Calculations on an isolated system of one neutral boron atom and one neutral chlorine atom (most stable electronic state found, E = 0 for the dissociated atoms) with scalar-relativistic CCSD(T) (remark: not checked against measurements) yield an interaction energy at a separation of 0.07 Å of 10971.6 eV, an interaction energy at a separation of 0.1 Å of 6510.5 eV, an interaction energy at a separation of 0.125 Å of 4585.9 eV, an interaction energy at a separation of 0.15 Å of 3403.4 eV, an interaction energy at a separation of 0.2 Å of 2077.7 eV and an interaction energy at a separation of 0.25 Å of 1363.0 eV.
With scalar-relativistic MP2, we obtain for an isolated system of one neutral manganese atom and one neutral tellurium atom (most stable electronic state found, E = 0 for the dissociated atoms) (remark: not checked against measurements) an interaction energy at a separation of 1.3 Å of 45.39 eV, an interaction energy at a separation of 1.5 Å of 19.64 eV, an interaction energy at a separation of 1.6 Å of 12.28 eV, an interaction energy at a separation of 1.8 Å of 3.758 eV, an interaction energy at a separation of 2 Å of -0.011 eV and an interaction energy at a separation of 2.2 Å of -1.434 eV.
With scalar-relativistic r2SCAN, we obtain for an isolated system of one neutral copper atom and one neutral antimony atom (most stable electronic state found, E = 0 for the dissociated atoms) (remark: not checked against measurements) an interaction energy at a separation of 0.3 Å of 9119.6 eV, an interaction energy at a separation of 0.35 Å of 6121.2 eV, an interaction energy at a separation of 0.4 Å of 4291.9 eV, an interaction energy at a separation of 0.45 Å of 3069.1 eV, an interaction energy at a separation of 0.5 Å of 2183.7 eV and an interaction energy at a separation of 0.6 Å of 1171.0 eV.
Calculations on an isolated system of one neutral aluminum atom and one neutral sulfur atom (most stable electronic state found, E = 0 for the dissociated atoms) with scalar-relativistic CCSD(T) (remark: not checked against measurements) yield an interaction energy at a separation of 0.9 Å of 82.10 eV, an interaction energy at a separation of 1 Å of 55.98 eV, an interaction energy at a separation of 1.1 Å of 37.96 eV, an interaction energy at a separation of 1.2 Å of 24.71 eV, an interaction energy at a separation of 1.3 Å of 14.90 eV and an interaction energy at a separation of 1.4 Å of 7.884 eV.
Calculations on an isolated system of one neutral rubidium atom and one neutral cadmium atom (most stable electronic state found, E = 0 for the dissociated atoms) with scalar-relativistic PBE0 (remark: not checked against measurements) yield an interaction energy at a separation of 1.3 Å of 61.91 eV, an interaction energy at a separation of 1.4 Å of 42.87 eV, an interaction energy at a separation of 1.5 Å of 30.09 eV, an interaction energy at a separation of 1.6 Å of 21.41 eV, an interaction energy at a separation of 1.8 Å of 11.36 eV and an interaction energy at a separation of 2 Å of 6.399 eV.
With scalar-relativistic r2SCAN, we obtain for an isolated system of one neutral tellurium atom and one neutral barium atom (most stable electronic state found, E = 0 for the dissociated atoms) (remark: not checked against measurements) an interaction energy at a separation of 0.8 Å of 797.3 eV, an interaction energy at a separation of 0.9 Å of 513.4 eV, an interaction energy at a separation of 1 Å of 336.5 eV, an interaction energy at a separation of 1.1 Å of 227.1 eV, an interaction energy at a separation of 1.2 Å of 157.5 eV and an interaction energy at a separation of 1.3 Å of 111.0 eV.
With scalar-relativistic ωB97M-V, we obtain for an isolated system of one neutral palladium atom and one neutral cadmium atom (most stable electronic state found, E = 0 for the dissociated atoms) (remark: not checked against measurements) an interaction energy at a separation of 0.35 Å of 8606.2 eV, an interaction energy at a separation of 0.4 Å of 5914.4 eV, an interaction energy at a separation of 0.45 Å of 4251.7 eV, an interaction energy at a separation of 0.5 Å of 3155.5 eV, an interaction energy at a separation of 0.6 Å of 1801.7 eV and an interaction energy at a separation of 0.7 Å of 1027.9 eV.
With scalar-relativistic ωB97M-V, we obtain for an isolated system of one neutral zinc atom and one neutral silver atom (most stable electronic state found, E = 0 for the dissociated atoms) (remark: not checked against measurements) an interaction energy at a separation of 1.3 Å of 40.81 eV, an interaction energy at a separation of 1.4 Å of 25.88 eV, an interaction energy at a separation of 1.5 Å of 16.38 eV, an interaction energy at a separation of 1.6 Å of 10.28 eV, an interaction energy at a separation of 1.8 Å of 3.807 eV and an interaction energy at a separation of 2 Å of 1.115 eV.
Calculations on an isolated system of one neutral cobalt atom and one neutral tin atom (most stable electronic state found, E = 0 for the dissociated atoms) with scalar-relativistic PBE0 (remark: not checked against measurements) yield an interaction energy at a separation of 0.7 Å of 627.6 eV, an interaction energy at a separation of 0.8 Å of 383.6 eV, an interaction energy at a separation of 0.9 Å of 243.5 eV, an interaction energy at a separation of 1 Å of 155.8 eV, an interaction energy at a separation of 1.1 Å of 99.24 eV and an interaction energy at a separation of 1.2 Å of 63.33 eV.
Calculations on an isolated system of one neutral fluorine atom and one neutral technetium atom (most stable electronic state found, E = 0 for the dissociated atoms) with scalar-relativistic r2SCAN (remark: not checked against measurements; r2SCAN's free Tc atom has a configuration that isn't the lowest in CCSD(T)) yield an interaction energy at a separation of 0.8 Å of 130.7 eV, an interaction energy at a separation of 0.9 Å of 75.99 eV, an interaction energy at a separation of 1 Å of 44.84 eV, an interaction energy at a separation of 1.1 Å of 26.12 eV, an interaction energy at a separation of 1.2 Å of 14.55 eV and an interaction energy at a separation of 1.3 Å of 6.923 eV.
With scalar-relativistic r2SCAN, we obtain for an isolated system of one neutral manganese atom and one neutral niobium atom (most stable electronic state found, E = 0 for the dissociated atoms) (remark: not checked against measurements) an interaction energy at a separation of 0.6 Å of 942.6 eV, an interaction energy at a separation of 0.7 Å of 525.4 eV, an interaction energy at a separation of 0.8 Å of 289.1 eV, an interaction energy at a separation of 0.9 Å of 162.9 eV, an interaction energy at a separation of 1 Å of 93.29 eV and an interaction energy at a separation of 1.1 Å of 53.14 eV.
With scalar-relativistic MP2, we obtain for an isolated system of one neutral vanadium atom and one neutral tungsten atom (most stable electronic state found, E = 0 for the dissociated atoms) (remark: not checked against measurements; lacks spin-orbit coupling, which matters here; far from CCSD(T), as second order isn't enough) an interaction energy at a separation of 1.2 Å of 34.05 eV, an interaction energy at a separation of 1.3 Å of 14.82 eV, an interaction energy at a separation of 1.4 Å of 3.096 eV, an interaction energy at a separation of 1.5 Å of -3.959 eV and an interaction energy at a separation of 1.6 Å of -7.948 eV.
Calculations on an isolated pair of neutral Si and Fe atoms (lowest electronic state found, relative to the separate atoms) with scalar-relativistic PBE0 (remark: not checked against measurements) yield an interaction energy at a separation of 1.8 Å of -0.958 eV and an interaction energy at a separation of 2 Å of -1.980 eV.
Calculations on an isolated system of one neutral lanthanum atom and one neutral tantalum atom (most stable electronic state found, E = 0 for the dissociated atoms) with scalar-relativistic r2SCAN (remark: not checked against measurements; r2SCAN's free La atom has a configuration that isn't the lowest in CCSD(T); lacks spin-orbit coupling, which matters here) yield an interaction energy at a separation of 1.1 Å of 191.3 eV, an interaction energy at a separation of 1.2 Å of 122.8 eV, an interaction energy at a separation of 1.3 Å of 78.46 eV, an interaction energy at a separation of 1.4 Å of 49.83 eV, an interaction energy at a separation of 1.5 Å of 30.64 eV and an interaction energy at a separation of 1.6 Å of 17.91 eV.
Calculations on an isolated system of one neutral carbon atom and one neutral zinc atom (most stable electronic state found, E = 0 for the dissociated atoms) with scalar-relativistic PBE0 (remark: not checked against measurements) yield an interaction energy at a separation of 0.9 Å of 43.14 eV, an interaction energy at a separation of 1 Å of 27.31 eV, an interaction energy at a separation of 1.1 Å of 16.99 eV, an interaction energy at a separation of 1.2 Å of 10.18 eV, an interaction energy at a separation of 1.3 Å of 5.712 eV and an interaction energy at a separation of 1.4 Å of 2.819 eV.
Calculations on an isolated system of one neutral titanium atom and one neutral tellurium atom (most stable electronic state found, E = 0 for the dissociated atoms) with scalar-relativistic r2SCAN (remark: not checked against measurements; r2SCAN's free Ti atom has a configuration that isn't the lowest in CCSD(T)) yield an interaction energy at a separation of 1 Å of 173.6 eV, an interaction energy at a separation of 1.1 Å of 116.8 eV, an interaction energy at a separation of 1.2 Å of 76.94 eV, an interaction energy at a separation of 1.3 Å of 51.07 eV, an interaction energy at a separation of 1.4 Å of 33.89 eV and an interaction energy at a separation of 1.5 Å of 22.30 eV.